Simulation summary

| Formula | Space group | Case | Theory | Result |
|---|---|---|---|---|
| Ag₂AuSbS₄ | Pmn2₁ | - | r2SCAN meta-GGA | bulk over shear modulus 3.75; longitudinal sound speed 3.00 km/s; transverse sound speed 1.33 km/s; mean sound speed 1.50 km/s; Debye temperature 155 K; minimum lattice thermal conductivity 0.38 W/(m K) |
| Sr2NiN2 | I4/mmm | - | r2SCAN meta-GGA | distance to the next valence band of its spin 0.17 eV |
| Ca₄C₃S | P1 | - | r2SCAN meta-GGA | states at the Fermi level per eV per atom of its element (Ca 3d) 0.047; states at the Fermi level per eV per atom of its element (C 2p) 0.010; states at the Fermi level per eV per atom of its element (S 3p) 0.004 |
| NaBa₂AcSe₄ | P2/m | - | r2SCAN+rVV10 shifted to the HSE06 gap | refractive index at 589 nm (at 41° from a) 2.36; refractive index at 589 nm (along b) 2.38; refractive index at 589 nm (at 22° from c) 2.42 |
| NaSrBi | P6̄2m | - | HSE06 hybrid DFT | calculated band gap 0.79 eV |
| CuBO₂ | I4̄2d | - | r2SCAN shifted to the HSE06 gap | refractive index at long wavelengths 1.94; electronic permittivity 3.78; refractive index at 589 nm 1.98; birefringence at long wavelengths 0.020; birefringence at 589 nm 0.019; Abbe number 37 |
| K₂PuNb₃O₁₂ | R3̄m | - | r2SCAN+U | quadrupole coupling size (Nb) 99.3 MHz; highest NQR line (Nb) 16.5 MHz |
| Mg2ZnTeO6 | R3 | - | r2SCAN meta-GGA | field gradient Vzz (Zn) 4.39 ×10²¹ V/m²; field gradient's asymmetry (Zn) 0.00; quadrupole coupling size (Zn) 12.9 MHz; highest NQR line (Zn) 3.88 MHz; field gradient Vzz (Te) 1.00 ×10²¹ V/m²; field gradient's asymmetry (Te) 0.00 |
| Y6Pd5Au | Immm | - | r2SCAN meta-GGA | volume 21.7 Å³ per atom |
| EuZrF7 | P21 | - | r2SCAN meta-GGA | electron density of states mass 14 m_e; effective density of conduction states at 300 K 1.3e+21 per cm³; distance to the next conduction band of its spin 0.00 eV; distance to the conduction bottom of the other spin 3.73 eV; hole density of states mass 25 m_e; effective density of valence states at 300 K 3.1e+21 per cm³ |
| Ti6TaRu5 | Immm | - | r2SCAN meta-GGA | states at Fermi level with spin-orbit coupling 0.66 per eV per atom; cohesive energy with spin-orbit coupling 6.13 eV/atom |
| ScTiGa₂ | P4/mmm | - | r2SCAN meta-GGA | plasma frequency 4.13 eV; rms Fermi velocity 5.82 ×10⁵ m/s; resistivity times mean free path 18.3 ×10⁻¹⁶ Ω m²; lowest plasma frequency 2.65 eV; highest plasma frequency 4.69 eV; resistivity times mean free path along best axis 14.6 ×10⁻¹⁶ Ω m² |
| Sr2Pt2Ge | C2/c | - | r2SCAN meta-GGA | interband ε2 (0.5 eV) 35; interband ε2 (0.75 eV) 28; interband ε2 (1 eV) 21; interband ε2 (1.25 eV) 17; interband ε2 (1.5 eV) 16; interband ε2 (2 eV) 15 |
| Y2Sn3Sb | I41/amd | - | r2SCAN meta-GGA | interband ε2 (0.5 eV) 86; interband ε2 (0.75 eV) 51; interband ε2 (1 eV) 35; interband ε2 (1.25 eV) 31; interband ε2 (1.5 eV) 24; interband ε2 (2 eV) 17 |
| Hf₃MnNi₁₂ | P4/mmm | - | r2SCAN meta-GGA | field gradient Vzz (Mn) -0.23 ×10²¹ V/m²; field gradient's asymmetry (Mn) 0.00; quadrupole coupling size (Mn) 1.87 MHz; highest NQR line (Mn) 0.560 MHz |
| Ca2AgAu3 | Cm | - | r2SCAN meta-GGA | wavelength (dip in reflectance) 720 nm; reflectance (dip in reflectance) 45 % |
| C16H12N2O2 | P-1 | - | r2SCAN+rVV10 | electrons per atom (filled shells, N 2p) 3.2; band centre from the valence band top (filled shells, N 2p) -6.30 eV |
| La₈RhAg₂ | C2/m | - | r2SCAN meta-GGA | plasma frequency 2.18 eV; rms Fermi velocity 2.38 ×10⁵ m/s; resistivity times mean free path 26.6 ×10⁻¹⁶ Ω m²; lowest plasma frequency 1.92 eV; highest plasma frequency 2.43 eV; resistivity times mean free path along best axis 22.5 ×10⁻¹⁶ Ω m² |
| CaMgAu4Sn2 | R-3m | - | r2SCAN meta-GGA | reflectance (450 nm) 61 %; reflectance (550 nm) 68 %; reflectance (633 nm) 70 %; reflectance (650 nm) 71 % |
| BiTaW₂O₁₀ | Amm2 | - | r2SCAN meta-GGA | energy of formation -2.26 eV per atom |
| TiPdZn | Ama2 | - | r2SCAN meta-GGA | nearest neighbours (Pd–Zn) 2.68 Å; nearest neighbours (Ti–Zn) 2.71 Å |
| RhPtAuIn | Pmmm | - | r2SCAN meta-GGA | states at the Fermi level per eV per atom of its element (Rh 4d) 1.62; states at the Fermi level per eV per atom of its element (Pt 5d) 0.71; states at the Fermi level per eV per atom of its element (Au 5d) 0.38; states at the Fermi level per eV per atom of its element (In 5s) 0.13; states at the Fermi level per eV per atom of its element (In 5p) 0.13 |
| Y₂Ni₃IrSi₄ | P4̄m2 | - | r2SCAN meta-GGA | mean Bader basin volume (Y) 14.1 Å³; mean Bader basin volume (Ni) 14.5 Å³; mean Bader basin volume (Ir) 22.9 Å³; mean Bader basin volume (Si) 13.9 Å³ |
| SrY₂TiN₄ | Cmcm | - | r2SCAN meta-GGA | energy above hull 83 meV/atom; cohesive energy 5.94 eV/atom; density 5.00 g/cm³ |
| ScHfAu₂Ga₂ | P6̄m2 | - | r2SCAN meta-GGA | quadrupole coupling size (Hf) 614 MHz; highest NQR line (Hf) 132 MHz; field gradient Vzz (Ga) 7.17 ×10²¹ V/m²; field gradient's asymmetry (Ga) 0.00; quadrupole coupling size (Ga) 29.7 MHz; highest NQR line (Ga) 14.8 MHz |
| Mg₃Ag₃Sn | P6₃/m | Sn-119 Moessbauer spectrometry | r2SCAN meta-GGA | isomer shift against CaSnO3 or SnO2 (Sn) 2.11 mm/s; quadrupole splitting (Sn) 0.57 mm/s; field gradient Vzz (Sn) -6.90 ×10²¹ V/m²; field gradient's asymmetry (Sn) 0.00 |
| CaMn6P4 | P-6m2 | - | r2SCAN meta-GGA | resistivity times mean free path along worst axis 35.3 ×10⁻¹⁶ Ω m²; spin polarisation of current 6 % |
| Mg2In5 | C2/c | - | r2SCAN meta-GGA | resistivity times mean free path along worst axis 12.0 ×10⁻¹⁶ Ω m² |
| SrAg6Au6 | Immm | - | r2SCAN meta-GGA | energy of formation -0.21 eV per atom |
| C2H6MnO6S | Fddd | - | r2SCAN+U+rVV10 | energy of formation -1.05 eV per atom |
| ordered Rb₀.₄Li₀.₆I | C2/m | - | r2SCAN+SOC | r2SCAN gap with the coupling 4.42 eV |
| Ba3Ag2Te4 | C2/m | - | r2SCAN+rVV10 | hole mass (at 11° from [10−1]) 0.54 m_e; hole mass (along b) 0.76 m_e; hole mass (at 18° from [101]) 1.1 m_e |